## adsorbate-free Cu(111), N atom (bonded to 2 C and Hf, and to Cu of the surface; one of 3 alike) of intact adsorbed HfCp(NMe2)3, 0.67 nm⁻² coverage
RPBE ΔSCF on r2SCAN+rVV10 geometries results
remark: not checked against measurements
N 1s core-level shift relative to N bonded to 2 C and Hf in gas-phase HfCp(NMe2)3, with the work function of the adsorbate-free surface added: 0.53 eV